Simulation summary

We ran rev-vdW-DF2 on AbA BaB AbA BaB AbA-stacked 5-layer WSe2 (site order: bottom to top, uppercase = anion) (remark: not checked against measurements) and found that its in-plane lattice constant held at the single-layer value is 3.299 Å, its Eb per interface is 23.11 meV Å⁻², its electrostatic potential jump from the vacuum below to the vacuum above is 0.0 mV and its P_2D (out of plane, positive upward) is 0.000 pC/m.

When a 4-layer stack of MoS2 in AbA BaB AbA BaB stacking (sites lettered from the bottom, anions in capitals) is calculated with r2SCAN+rVV10, the in-plane lattice constant held at the single-layer value is 3.171 Å.

When a 6-layer stack of BN in Ab Bc Ca Ab Bc Ca stacking (site order: bottom to top, uppercase = anion) is calculated with LDA (remark: not checked against measurements), the in-plane lattice constant held at the single-layer value is 2.489 Å, the electrostatic potential jump from the vacuum below to the vacuum above is 742.0 mV and the P_2D (out of plane, positive upward) is 6.570 pC/m.